When an O vacancy with added H near the interface of Si4O5N2 on Si(001) (1.5 Å into the amorphous Si4O5N2 from interface 1) is calculated with DFT-r2SCAN (remark: one site in one model; the passivant doesn't stay bonded at the defect; not checked against measurements), the E_bind(H) referenced to H interstitial 4.3 Å deep in a-Si4O5N2, E_F = E_V of Si, positive for binding is 0.92 eV, the E_bind(H) referenced to H interstitial 4.3 Å deep in a-Si4O5N2, E_F = (E_V + E_C)/2 of Si, positive for binding is 0.84 eV and the H dissociation energy to an interstitial site 4.3 Å into a-Si4O5N2, E_F at the Si CBM (positive if bound) is 0.67 eV.